DFT results

We ran GGA-PBE on O_N (next to 2 Hf and 4 Zr) in HfN₅Zr₄ in I4/m (1 in 20) and found that its cell parameter a is 7.254 Å, its unit-cell parameter c is 4.583 Å, its mean dopant–neighbour distance over the 6 closest atoms is 2.373 Å and its atomic volume change ΔΩ/Ω0 is 0.137 %.